DFT results

NiAl (space group Pm-3m), dissolved Si, rich limits set by the pure elements or spontaneous vacancies, ignoring other compounds by PBEsol on r2SCAN geometries (remark: the same calculation in r2SCAN missed its lab check; this route is in doubt) -> equilibrium activation energy for diffusion by the Ni vacancy mechanism, relative to its most stable site (Ni-rich limit) 6.16 eV, activation energy for Al-vacancy-mediated diffusion at equilibrium under Ni-rich conditions, referenced to the most stable site 2.71 eV, activation energy for Ni-vacancy-mediated diffusion at equilibrium under Al-rich conditions, referenced to the most stable site 2.80 eV, equilibrium activation energy for diffusion by the Al vacancy mechanism, relative to its most stable site (Al-rich limit) 3.83 eV